Simulation summary

HfTi<sub>2</sub>S<sub>5</sub>Se (P3m1, no. 156) by PBE+D3(BJ) → energy of formation -1.45 eV/atom